Simulation summary

Task: estimate the r²SCAN+U shifted to the HSE06 gap result for Li4MnO4 (space group P-1).
Answer: RI at 589 nm (vibration direction 26° from a) 1.99, principal refractive index at 589 nm (50° from b) 2.05 and refractive index at 589 nm at 8° to the c axis 2.12

Q: What does r²SCAN shifted to the HSE06 gap give for Sr6N3H2Cl (space group P-3m1, #164)?
A: The index of refraction at 589 nm for light polarized perpendicular to the c-axis is 2.28 and the refractive index nc at 589 nm is 2.34.